According to r2SCAN, a Mn dopant on a Rh site in InRhF6 (R-3, rhombohedral) (on 1 of 4 sublattice sites) (remark: doubtful) has a net magnetic moment of the simulation cell (spin only) of 3.999 μB.
At the optB88-vdW level, a neutral Sb vacancy (4-fold site) in BaCu2Sb2 (P4/nmm) (30-atom cell) shows a mean density of states in a window of roughly ±0.4 eV centred on E_F of 0.324 states/eV per atom.
According to LDA, a Sn dopant on a Ge site in CdIn2GeAs4 (I-42m, tetragonal) (on 1 of 4 sublattice sites) (remark: doubtful: the k-points may have missed a band edge, or a crossing of bands) has a calculated E_LUMO − E_HOMO of 0.107 eV.
According to r2SCAN, PtNi2Si3(11-20) (R3m, rhombohedral) (thickness t = 5.6 Å) (remark: doubtful: the cells may differ in a second way, such as a distortion that only some of them made, so their differences needn't come from the stated change) has an E_surf of 1.61 J m-2.